First-principles data

Zn$_{4}$LuCa in F$\bar{4}$3m, no. 216 by AM05 (remark: doubtful: it includes the strain energy of another functional's geometry) → ΔE$_{f}$ -0.30 eV atom⁻¹
AlCd$_{2}$AuS$_{4}$ in I$\bar{4}$2m, no. 121 by AM05 → ΔE$_{f}$ -0.55 eV atom⁻¹
Cd$_{2}$Zn$_{2}$KAs$_{3}$ in R$\bar{3}$m, no. 166 by DFT-LDA → ΔE$_{f}$ -0.16 eV atom⁻¹
Cs2Hg3Sn2S8 in P-1 by HSE06 hybrid DFT → ΔE$_{f}$ -0.63 eV atom⁻¹
AlPd$_{2}$LaMg in I$\bar{4}$m2, no. 119 by TM → ΔE$_{f}$ -0.62 eV atom⁻¹
Zn$_{3}$Ag$_{3}$Au$_{3}$Zr$_{2}$Hf in Imm2, no. 44 by DFT (PBEsol) → ΔE$_{f}$ -0.32 eV atom⁻¹
Cd$_{4}$SnS$_{2}$Te$_{3}$ in R3m, no. 160 by PBEsol+D3(BJ) → ΔE$_{f}$ -0.28 eV atom⁻¹
AlNbN$_{2}$ in I4$_{1}$/amd, no. 141 by HSE06 hybrid DFT → ΔE$_{f}$ -1.04 eV atom⁻¹
rhombohedral Rb₂KAu₃Bi₂ in R-3m, #166 by HSE06 hybrid DFT → ΔE$_{f}$ -0.39 eV atom⁻¹
CaLi$_{2}$SiS$_{4}$ in I$\bar{4}$2m, no. 121 by optB86b-vdW → ΔE$_{f}$ -1.49 eV atom⁻¹
Ga$_{2}$Rh$_{3}$Mo in P4/mmm, no. 123 by MS2 (remark: doubtful: it includes the strain energy of another functional's geometry) → ΔE$_{f}$ -0.55 eV atom⁻¹
Sc$_{4}$Ba$_{3}$O$_{9}$ in R$\bar{3}$, no. 148 by optB86b-vdW (remark: doubtful: it includes the strain energy of another functional's geometry) → ΔE$_{f}$ -3.51 eV atom⁻¹
MgCaRb$_{2}$As$_{2}$ in P$\bar{4}$m2, no. 115 by vdW-DF-cx → ΔE$_{f}$ -0.88 eV atom⁻¹
IrLuSi$_{3}$ in I4mm, no. 107 by OFR2 → ΔE$_{f}$ -0.69 eV atom⁻¹
VAg$_{3}$S$_{2}$Te$_{2}$ in Cmm2, no. 35 by SCAN (remark: doubtful: it includes the strain energy of another functional's geometry) → ΔE$_{f}$ -0.33 eV atom⁻¹
BiFrCl$_{6}$ in R$\bar{3}$, no. 148 by PET-MAD-S 1.6 (machine-learned potential) → ΔE$_{f}$ -1.16 eV atom⁻¹
Ca2La4Mn2ON in I4/mmm by r2SCAN meta-GGA → ΔE$_{f}$ -0.86 eV atom⁻¹
Ti$_{2}$NbZrN$_{4}$ in Pmm2, no. 25 by SCAN (remark: doubtful: it includes the strain energy of another functional's geometry) → ΔE$_{f}$ -1.68 eV atom⁻¹
PbGe$_{2}$Br$_{6}$ in C2/m, no. 12 by DFT-LDA (remark: doubtful: it includes the strain energy of another functional's geometry) → ΔE$_{f}$ -0.93 eV atom⁻¹
GaY2ScN4 in Cm by DFT (PBEsol) → ΔE$_{f}$ -1.37 eV atom⁻¹
Pb$_{4}$SSe$_{2}$Te in P$\bar{4}$m2, no. 115 by HSE06 hybrid DFT → ΔE$_{f}$ -0.34 eV atom⁻¹
AsPO$_{2}$F$_{6}$ in P$\bar{1}$, no. 2 by r2SCAN+rVV10 → ΔE$_{f}$ -2.40 eV atom⁻¹
Ru$_{3}$Nb$_{2}$Y in P4/mmm, no. 123 by DFT (PBEsol) → ΔE$_{f}$ -0.27 eV atom⁻¹
InCuAu$_{4}$ in P3m1, no. 156 by SevenNet-0 (machine-learned potential) → ΔE$_{f}$ 0.04 eV atom⁻¹
Ga2Al2Te3S3 in Cm by rVV10 → ΔE$_{f}$ -0.61 eV atom⁻¹
Ta$_{4}$Ti$_{3}$HfGe$_{4}$ in I4mm, no. 107 by DFT-LDA (remark: doubtful: it includes the strain energy of another functional's geometry) → ΔE$_{f}$ -0.50 eV atom⁻¹
Mg6Te5S in Pm by vdW-DF-cx → ΔE$_{f}$ -0.96 eV atom⁻¹
Hf2SiGe in Pmn21 by SCAN (remark: doubtful: it includes the strain energy of another functional's geometry) → ΔE$_{f}$ -0.75 eV atom⁻¹
Zn$_{2}$Hg$_{3}$Se$_{5}$ in R3m, no. 160 by r2SCAN meta-GGA → ΔE$_{f}$ -0.46 eV atom⁻¹
Cu2InAlSe3S in P1 by rSCAN (remark: doubtful: it includes the strain energy of another functional's geometry) → ΔE$_{f}$ -0.69 eV atom⁻¹
Zn$_{6}$Pd$_{4}$ScZr in I4mm, no. 107 by PET-MAD-S 1.6 (machine-learned potential) → ΔE$_{f}$ -0.48 eV atom⁻¹
Ir$_{10}$CrTa in C2/m, no. 12 by DFT-LDA (remark: doubtful: it includes the strain energy of another functional's geometry) → ΔE$_{f}$ -0.25 eV atom⁻¹